Computed values

CCSD(T)//ωB97X-D3(BJ) predicts that the reaction TaO(g) → Ta(g) + O(g) (remark: not checked against measurements; some of this molecule's thresholds have a large triples correction; includes a large, rough spin-orbit shift; an atom's spin-orbit lowering may be too small) has a BDE(0 K) of 7.99 eV.